First-principles data

Crystal & Space group & Method & Remark & Heat of formation [eV per atom] \\
\hline
In6GaSbAs6 & R3m & r²SCAN+D3(BJ)-ATM & - & -0.35 \\
full-Heusler HfPd2In & - & r²SCAN-L & - & -0.66 \\
WSTe & C2/m & rev-vdW-DF2 & doubtful: it includes the strain energy of another functional's geometry & -0.27 \\
Al2B5N6P & R3m & rev-vdW-DF2 & doubtful: it includes the strain energy of another functional's geometry & -0.87 \\
niobium tungsten carbide (NbW2C) & Cmcm & PBEsol & - & 0.01 \\
AuAg5 intermetallic & P-62m & AM05 & - & -0.02 \\
In5PAs2Sb2 & R3m & PBEsol & - & -0.11 \\
titanium tin platinum selenide (TiSnPt2Se8) & P2/m & rVV10 & - & -0.48 \\
Rb2NaLiTe2 & P-4m2 & PET-OMat-S (machine-learned potential) & - & -1.03 \\
GaB2As2Sb & P3m1 & PBEsol & - & 0.13 \\
NbTiFe & Imma & revTPSS & doubtful: it includes the strain energy of another functional's geometry & -0.11 \\
Hg2GeSiAs4 & I-4 & r²SCAN+rVV10+SOC & - & -0.04 \\